Simulation summary

## amorphous In-Zn oxide (In:Zn = 1:3), Zn atom (neighbours O at 1.95, 1.95, 2.00 and 2.10 Å; nearest metal Zn at 2.86 Å; 2.65 Å from the defect) at an O vacancy (charge +2; the missing O was bonded to 2 In and 1 Zn; nearest metals In at 2.4 Å, In at 2.4 Å, Zn at 2.7 Å, Zn at 3.0 Å and Zn at 3.4 Å)
HSE06 ΔSCF on r²SCAN geometries results
remark: not checked against measurements; a learned potential made the glass; without the cell's charged background, about 0.2 eV higher per unit of positive charge
core-level Zn 2p binding-energy shift (relative to its element's mean in the defect-free film): 0.17 eV

## amorphous Al2O3/amorphous InGaZn4O7 heterostructure, Zn atom (bonded to 4 O at 1.96 to 2.13 Å; 4.1 Å from the defect's centre; 1.3 Å into the amorphous Al2O3 from the interface) at C on O's site with added H (charge +7; 2.8 Å into the amorphous InGaZn4O7 from the interface) in a stack
PBEsol ΔSCF on HSE06 geometries results
remark: atoms' shifts narrowly missed their lab check; one small model of the interface; includes a wider rearrangement of the stack; an unsure alignment; atoms move off their sites; includes this model's interface dipole
core-level Zn 2p binding-energy shift (relative to the mean line inside the amorphous InGaZn4O7 without the defect): 1.83 eV
initial-state part of the Zn 2p shift (relative to the mean line inside the amorphous InGaZn4O7 without the defect): 1.38 eV
final-state (screening) part of the Zn 2p shift (relative to the mean line inside the amorphous InGaZn4O7 without the defect): 0.45 eV

## amorphous gallium zinc oxide with an atomic Ga:Zn ratio of 1:2, Zn atom (neighbours O at 1.99, 2.02 and 2.04 Å; H at 1.58 Å; nearest metal Zn at 2.80 Å; 1.58 Å from the defect) at interstitial H (charge -1; as H on metal; nearest metals Zn at 1.6 Å, Zn at 1.8 Å, Ga at 3.2 Å, Ga at 3.4 Å and Zn at 3.5 Å)
r²SCAN ΔSCF results
remark: not checked against measurements; a learned potential made the glass; usually not the lowest form at this charge; includes a lasting rearrangement of the glass; without the cell's charged background, about 0.2 eV higher per unit of positive charge
core-level Zn 2p binding-energy shift (relative to its element's mean in the defect-free film): -0.06 eV

## amorphous indium zinc oxide with an atomic In:Zn ratio of 1:2, Zn atom (neighbours O at 1.94, 2.02, 2.03, 2.06 and 2.29 Å; nearest metal Zn at 2.97 Å; 2.92 Å from the defect) at interstitial H (charge +1; as a hydroxyl; nearest metals Zn at 2.3 Å, Zn at 2.5 Å, In at 2.7 Å, In at 2.7 Å and In at 2.7 Å)
HSE06 ΔSCF on r²SCAN geometries results
remark: not checked against measurements; a learned potential made the glass; without the cell's charged background, about 0.2 eV higher per unit of positive charge
core-level Zn 2p binding-energy shift (relative to its element's mean in the defect-free film): -0.07 eV